Computed values

| Compound | Symmetry | Method | Refractive index n (λ → ∞) | Electronic part of the relative permittivity (εel) | Optical constant n at 589 nm | Static electronic birefringence | Double refraction for 589 nm light | Photon energy at which the direct absorption coefficient reaches 1 μm⁻¹ [eV] |
|---|---|---|---|---|---|---|---|---|
| ReMg3N4 | Pmn21 | r2SCAN shifted to the HSE06 gap | 3.21 | 10.3 | 1.63 | 0.275 | 0.571 | 1.08 |